Computed values

- LuY7O12 (I212121): r2SCAN clamped-ion dielectric permittivity ε(∞) 3.76, phonon contribution to the static permittivity 9.02, refractive index n 1.94, optical birefringence 0.002, electronic zero-frequency reflectivity R(0) 0.102, clamped-ion polarisability 33.9 Å³ per formula unit
- magnesium metaphosphate (MgP2O6) (C2/c): r2SCAN clamped-ion dielectric permittivity ε(∞) 2.47, phonon contribution to the static permittivity 2.92, refractive index n 1.57, optical birefringence 0.038, electronic zero-frequency reflectivity R(0) 0.049, clamped-ion polarisability 8.31 Å³ per formula unit; vs experiment: MgP2O6 (amorphous): refractive index 1.4974 (at 546.1 nm)
- strontium gallium tungsten oxide Sr2GaWO6 (P2_1/c): r²SCAN+U and HSE06 clamped-ion dielectric permittivity ε(∞) 4.45, phonon contribution to the static permittivity 20.2, refractive index n 2.11, optical birefringence 0.031, electronic zero-frequency reflectivity R(0) 0.127, clamped-ion polarisability 15.5 Å³ per formula unit
- stannic oxide (SnO2) (Pbcn): HSE06 clamped-ion dielectric permittivity ε(∞) 3.95, refractive index n 1.99, optical birefringence 0.063, electronic zero-frequency reflectivity R(0) 0.109, clamped-ion polarisability 4.27 Å³ per formula unit; vs experiment: SnO2 (cassiterite, P42/mnm): size of the birefringence 0.096 (at 589 nm, mean value, natural mineral); SnO2 (rutile, P42/mnm): electronic permittivity 3.92 (low temperature), refractive index 2 (approximate)
- zircon-type dysprosium arsenate: HSE06 clamped-ion dielectric permittivity ε(∞) 3.22, refractive index n 1.79, optical birefringence 0.110, electronic zero-frequency reflectivity R(0) 0.081, clamped-ion polarisability 7.95 Å³ per formula unit
- barium lanthanum tantalum oxide Ba2LaTaO6 (R-3): HSE06 clamped-ion dielectric permittivity ε(∞) 4.07, refractive index n 2.02, optical birefringence 0.022, electronic zero-frequency reflectivity R(0) 0.114, clamped-ion polarisability 19.6 Å³ per formula unit
- lutetium yttrium oxide LuYO3 (C2): HSE06 clamped-ion dielectric permittivity ε(∞) 3.58, refractive index n 1.89, optical birefringence 0.002, electronic zero-frequency reflectivity R(0) 0.095, clamped-ion polarisability 7.95 Å³ per formula unit
- strontium magnesium fluoride SrMg2F6 (P-31m): HSE06 clamped-ion dielectric permittivity ε(∞) 1.91, refractive index n 1.38, optical birefringence 0.001, electronic zero-frequency reflectivity R(0) 0.026, clamped-ion polarisability 6.84 Å³ per formula unit
- gold chromium sulfide AuCrS2 (R-3m): HSE06 clamped-ion dielectric permittivity ε(∞) 8.17, refractive index n 2.86, optical birefringence 0.190, electronic zero-frequency reflectivity R(0) 0.232, clamped-ion polarisability 13.0 Å³ per formula unit
- lanthanum molybdenum oxide La2MoO6 (I-42m): HSE06 clamped-ion dielectric permittivity ε(∞) 3.65, refractive index n 1.91, optical birefringence 0.003, electronic zero-frequency reflectivity R(0) 0.098, clamped-ion polarisability 16.7 Å³ per formula unit
- potassium lead oxide K2Pb2O3 (I2_13): HSE06 clamped-ion dielectric permittivity ε(∞) 4.45, refractive index n 2.11, optical birefringence 0.000, electronic zero-frequency reflectivity R(0) 0.127, clamped-ion polarisability 19.3 Å³ per formula unit
- chromium hafnium fluoride CrHfF6 (I4/mmm): r²SCAN+U and HSE06 (remark: has imaginary modes) clamped-ion dielectric permittivity ε(∞) 2.01, phonon contribution to the static permittivity 3.38, refractive index n 1.42, optical birefringence 0.001, electronic zero-frequency reflectivity R(0) 0.030, clamped-ion polarisability 8.30 Å³ per formula unit
- AuSbTe (C2/c): r²SCAN and r²SCAN+rVV10 clamped-ion dielectric permittivity ε(∞) 36.9, phonon contribution to the static permittivity 4.44, refractive index n 6.08, optical birefringence 0.987, electronic zero-frequency reflectivity R(0) 0.515, clamped-ion polarisability 18.0 Å³ per formula unit
- wurtzite-derived magnesium germanium nitride: HSE06 clamped-ion dielectric permittivity ε(∞) 4.48, refractive index n 2.12, optical birefringence 0.039, electronic zero-frequency reflectivity R(0) 0.128, clamped-ion polarisability 6.02 Å³ per formula unit
- rhombohedral Cr2S3 (R-3): PBEsol+U clamped-ion dielectric permittivity ε(∞) 14.6, phonon contribution to the static permittivity 2.94, refractive index n 3.83, optical birefringence 0.041, electronic zero-frequency reflectivity R(0) 0.343, clamped-ion polarisability 16.7 Å³ per formula unit
- barium calcium bismuth oxide Ba3CaBi2O9 (P-3m1): HSE06 clamped-ion dielectric permittivity ε(∞) 4.51, refractive index n 2.12, optical birefringence 0.020, electronic zero-frequency reflectivity R(0) 0.129, clamped-ion polarisability 30.6 Å³ per formula unit
- molybdenum(VI) oxide (MoO3) (P6/mmm): HSE06 clamped-ion dielectric permittivity ε(∞) 8.07, refractive index n 2.84, optical birefringence 0.183, electronic zero-frequency reflectivity R(0) 0.230, clamped-ion polarisability 9.97 Å³ per formula unit; vs experiment: MoO3 (Pnma): electronic permittivity 5.31, refractive index 2.3
- La2BaGe2S8 (Cc): r²SCAN and r²SCAN+rVV10 clamped-ion dielectric permittivity ε(∞) 5.24, phonon contribution to the static permittivity 6.42, refractive index n 2.29, optical birefringence 0.063, electronic zero-frequency reflectivity R(0) 0.154, clamped-ion polarisability 46.8 Å³ per formula unit
- gallium zirconium molybdenum oxide GaZrMoO6 (P4_2nm): HSE06 clamped-ion dielectric permittivity ε(∞) 5.19, refractive index n 2.28, optical birefringence 0.108, electronic zero-frequency reflectivity R(0) 0.152, clamped-ion polarisability 14.2 Å³ per formula unit
- C8H16Ba2O14 (P-1): r²SCAN and r²SCAN+rVV10 clamped-ion dielectric permittivity ε(∞) 2.53, phonon contribution to the static permittivity 2.56, refractive index n 1.59, optical birefringence 0.098, electronic zero-frequency reflectivity R(0) 0.052, clamped-ion polarisability 31.1 Å³ per formula unit
- strontium calcium copper oxide SrCaCuO3 (C2/m): r²SCAN and HSE06 clamped-ion dielectric permittivity ε(∞) 4.19, phonon contribution to the static permittivity 7.96, refractive index n 2.05, optical birefringence 0.314, electronic zero-frequency reflectivity R(0) 0.118, clamped-ion polarisability 9.90 Å³ per formula unit
- triclinic europium orthoborate: HSE06 clamped-ion dielectric permittivity ε(∞) 3.44, refractive index n 1.85, optical birefringence 0.131, electronic zero-frequency reflectivity R(0) 0.090, clamped-ion polarisability 6.34 Å³ per formula unit
- Na2BSO4F3 (P-1): r2SCAN clamped-ion dielectric permittivity ε(∞) 2.05, phonon contribution to the static permittivity 2.80, refractive index n 1.43, optical birefringence 0.017, electronic zero-frequency reflectivity R(0) 0.032, clamped-ion polarisability 8.04 Å³ per formula unit
- silver palladium oxide AgPdO2 (P2/m): r2SCAN clamped-ion dielectric permittivity ε(∞) 12.3, phonon contribution to the static permittivity 5.63, refractive index n 3.50, optical birefringence 0.486, electronic zero-frequency reflectivity R(0) 0.309, clamped-ion polarisability 9.95 Å³ per formula unit
- Rb2Zn(H2P2O7)2·2H2O (P-1): r2SCAN clamped-ion dielectric permittivity ε(∞) 2.32, phonon contribution to the static permittivity 3.28, refractive index n 1.52, optical birefringence 0.034, electronic zero-frequency reflectivity R(0) 0.043, clamped-ion polarisability 26.9 Å³ per formula unit
- K2SrTa2O7 (I4/mmm): r2SCAN clamped-ion dielectric permittivity ε(∞) 3.84, phonon contribution to the static permittivity 39.0, refractive index n 1.96, optical birefringence 0.111, electronic zero-frequency reflectivity R(0) 0.105, clamped-ion polarisability 20.0 Å³ per formula unit
- KMgH9C2O10 (P-1): HSE06 clamped-ion dielectric permittivity ε(∞) 2.24, refractive index n 1.50, optical birefringence 0.124, electronic zero-frequency reflectivity R(0) 0.040, clamped-ion polarisability 14.6 Å³ per formula unit; vs experiment: refractive index 1.542 (triclinic, at 589 nm, greatest principal value)
- UN2 (Fm-3m): r2SCAN clamped-ion dielectric permittivity ε(∞) 19.0, phonon contribution to the static permittivity 46.5, refractive index n 4.36, optical birefringence 0.000, electronic zero-frequency reflectivity R(0) 0.393, clamped-ion polarisability 7.46 Å³ per formula unit
- Zn2FeP2O8 (P-1): r²SCAN+U and HSE06 clamped-ion dielectric permittivity ε(∞) 2.79, phonon contribution to the static permittivity 4.92, refractive index n 1.67, optical birefringence 0.011, electronic zero-frequency reflectivity R(0) 0.063, clamped-ion polarisability 14.0 Å³ per formula unit
- SrNiC2 (Amm2): HSE06 clamped-ion dielectric permittivity ε(∞) 8.71, refractive index n 2.95, optical birefringence 0.795, electronic zero-frequency reflectivity R(0) 0.244, clamped-ion polarisability 9.64 Å³ per formula unit
- zirconium tin selenide ZrSnSe4 (Imm2): r²SCAN and r²SCAN+rVV10 clamped-ion dielectric permittivity ε(∞) 9.74, phonon contribution to the static permittivity 9.15, refractive index n 3.12, optical birefringence 0.683, electronic zero-frequency reflectivity R(0) 0.265, clamped-ion polarisability 28.3 Å³ per formula unit
- TlF (Pbcm): r²SCAN and r²SCAN+rVV10 clamped-ion dielectric permittivity ε(∞) 4.45, phonon contribution to the static permittivity 15.5, refractive index n 2.11, optical birefringence 0.054, electronic zero-frequency reflectivity R(0) 0.127, clamped-ion polarisability 5.22 Å³ per formula unit; vs experiment: refractive index 2.055 (at 589 nm)